Calculated properties

compound, symmetry, theory, remark, heat of formation [eV/atom]
AlN2Sc, "C2/m, #12", PBE, doubtful: it includes the strain energy of another functional's geometry, -1.41
AlN4Sc3, "P2_1/m, #11", rev-vdW-DF2, doubtful: it includes the strain energy of another functional's geometry, -1.91
CdMg2Se4Zn, "P4/mmm, #123", RPBE, doubtful: it includes the strain energy of another functional's geometry, -0.74
C8NbTa7, "C2/m, #12", r2SCAN+D3(BJ), doubtful: it includes the strain energy of another functional's geometry, -0.75
AgGaHg2Y4, "R-3m, #166", MACE-MPA-0 (machine-learned potential), -, -0.49
GaIn2Sb3, "Imm2, #44", WC, doubtful: it includes the strain energy of another functional's geometry, -0.09
GeSi3TaZr3, "Pmm2, #25", PET-MAD-S 1.6 (machine-learned potential), -, -0.45
Si4TiV, "F222, #22", PBE, -, -0.50